PBEsol predicts that Sn3SrBa2O9 (space group C2/m, #12) (cell parameters taken from Ba2SrTi3O9) has a ⟨d_NN⟩ of 2.137 Å and an average Sn-site bond length (6 nearest neighbors) of 1.979 Å. r2SCAN gives Al6Cu2CoIr (space group P3m1, #156) (shear strain of +6.75% between the [0001] and [1-100] directions) a ⟨d_NN⟩ of 2.432 Å, a shortest Ir nearest-neighbour distance of 2.407 Å and a longest Ir–X distance (X = first-shell neighbor) of 2.888 Å. r2SCAN+D3(BJ) gives TaZr2Te6 (space group C2/m, #12) (shear strain of +3% between the [100] and [010] directions) a ⟨d_NN⟩ of 2.841 Å, a shortest Zr nearest-neighbour distance of 2.871 Å and a longest Zr–X distance (X = first-shell neighbor) of 2.897 Å. PBEsol predicts that tetrataenite (FeNi) (shear strain of +3.38% between the [100] and [001] directions) has a ⟨d_NN⟩ of 2.453 Å, a shortest Ni nearest-neighbour distance of 2.453 Å and a longest Ni–X distance (X = first-shell neighbor) of 2.513 Å. r2SCAN predicts that chalcopyrite InCuSe2 (shear strain of +3.6% between the [001] and [100] directions) has a ⟨d_NN⟩ of 2.468 Å, a shortest Cu nearest-neighbour distance of 2.419 Å and a longest Cu–X distance (X = first-shell neighbor) of 2.430 Å. r2SCAN gives Cu2Y2Sr3O5Se2 (space group I4/mmm, #139) (cell parameters taken from Sr3Sc2Cu2O5Se2) a ⟨d_NN⟩ of 2.322 Å and an average Y-site bond length (5 nearest neighbors) of 2.101 Å. PBEsol gives SnVO4 (space group I41md, #109) (up-up-down-down spin configuration) a ⟨d_NN⟩ of 1.939 Å. r2SCAN predicts that BaRhO3 (space group P63/mmc) (remark: doubtful) has a ⟨d_NN⟩ of 2.180 Å and an average Rh-site bond length (6 nearest neighbors) of 2.004 Å. PBEsol predicts that Pd7Pt3Fe2 (space group C2/m, #12) (shear strain of +5.4% between the [010] and [100] directions) has a ⟨d_NN⟩ of 2.654 Å, a shortest Pt nearest-neighbour distance of 2.643 Å and a longest Pt–X distance (X = first-shell neighbor) of 2.828 Å. PBEsol gives Fe2B (space group I4/mcm) (spins 120° spiral) a ⟨d_NN⟩ of 2.113 Å. r2SCAN predicts that Pb2H3Cl (space group P-3m1, #164) (cell parameters taken from Pb2H3Br) has a ⟨d_NN⟩ of 2.420 Å and an average Cl-site bond length (14 nearest neighbors) of 3.499 Å. r2SCAN+rVV10 predicts that W3MoTe8 (space group Imm2, #44) (+2% biaxial (010) strain at constant perpendicular cell length) has a ⟨d_NN⟩ of 2.739 Å, a shortest W nearest-neighbour distance of 2.736 Å and a longest W–X distance (X = first-shell neighbor) of 2.741 Å.